| formula | space group | method | volume [A^3/atom] |
|---|---|---|---|
| MgH2OCl2 | Pnma, #62 | PBEsol | 15.0 |